Simulation summary

Within MEAM (force field), Co₅Pd₃ in Pm, no. 6 (+1% equibiaxial strain in (100)) is found to have a strain energy of 2.711 meV/atom and a direction-averaged in-plane stress σ_ip (positive for tension) of 3.395 GPa.
Within DFT (PBEsol), Ta₃Ru₂ in P4/mmm, no. 123 (+1% equibiaxial strain in (100)) is found to have a computed electronic band gap of 0.00 eV.
Within CHGNet 0.3.0+D3(BJ) (machine-learned potential), a free-standing 2D crystal of ordered W₀.₅Mo₀.₅S₂ (strained +0.75% along both in-plane axes) is found to have a strain energy of 1.516 meV/atom and a mean in-plane stress (σ_xx + σ_yy)/2 (negative in compression) of 1.080 N/m.
Within r²SCAN+D3(BJ), white tin (elemental tin) is found to have a mean density of states in a window of roughly ±0.2 eV centred on E_F of 0.433 states/eV per atom and a mean Fermi velocity ⟨v_F⟩ of 13.54 10⁵ m/s.
Within MACE-MPA-0 (machine-learned potential), GaCrO₃ in R3c, no. 161 is found to have a mean atomic volume of 10.2 Å³/atom.
Ag₂CuIn in P3m1, no. 156 was studied in PET-MAD-S 1.6 (machine-learned potential) (remark: without LO-TO splitting), where its highest Γ-point phonon frequency equals 221 cm⁻¹.
Within PBE0@PBE, ordered Mg₀.₂₅Cd₀.₅Hg₀.₂₅Te in Cm, no. 8 is found to have a computed electronic band gap of 1.93 eV.
Within HSE06 hybrid DFT, a free-standing 2D crystal of ordered Mg₀.₅Cd₀.₅I₁.₂₅Cl₀.₇₅ (strained +4% along both in-plane axes) is found to have a computed min. direct gap of 3.470 eV.
When GaP0.5As0.5 (alloy, F-43m) is measured, the smallest direct gap is 2.04 eV (polycrystal, 1e+17 carriers per cm³, 300 K, electroreflectance). Within revPBE+D3(BJ), CuPt-ordered Ga2PAs in R3m is found to have a computed min. direct gap of 0.742 eV.
Within GLLB-SC, ordered W₀.₇₅Mo₀.₂₅Se₁.₅Te₀.₅ in P3m1, no. 156 (-0.75% equibiaxial strain in (0001)) is found to have a conduction-band effective mass of 0.52 m_e.
Within RPBE, Fe₄Pt₃Pd in Cmmm, no. 65 is found to have a magnetization M of 1.66 Bohr magnetons per atom.
Experimentally, unstrained NiAl (Pm-3m) has a density of 6.05 g/cm³. B2 NiAl in Pm-3m (+1% biaxial strain in the (001) plane) was studied in DFT (PBE), where its density equals 5.845 g/cm³, its average nearest-neighbor distance equals 2.510 Å, its minimum first-shell distance around Al equals 2.510 Å, its largest Al–ligand distance in the first coordination shell equals 2.510 Å and its ε_zz (z normal to the (001) plane) equals -1.442 %.